[DFT-HSE06] cubic potassium hydride (KH) (Fm-3m, no. 225): calculated VBM–CBM gap = 4.46 eV